DFT results

Crystal & Space group & Case & Functional & Quadrupole coupling eQVzz/h of ¹⁷O [MHz] & Net spin on the atom (in its Voronoi cell) [electrons] \\
\hline
quartz (silica) & P3₂21, no. 154 & oxygen self-interstitial complexed with a germanium atom occupying a silicon lattice site, charge -1, spin 1/2, about C1 symmetry, nucleus: O with 2 Si at 1.59 to 1.62 Å, 4.49 Å from the atom with the most spin & r²SCAN on HSE06 geometries & -5.65 & 0.016 \\
monoclinic hafnia & P2₁/c, no. 14 & ruthenium atom occupying a hafnium lattice site, charge 0, spin 1, about C1 symmetry, nucleus: O with 1 Ru at 1.95 Å and 2 Hf at 2.07 to 2.09 Å, 1.95 Å from the atom with the most spin & r²SCAN on HSE06 geometries & -4.65 & 0.042 \\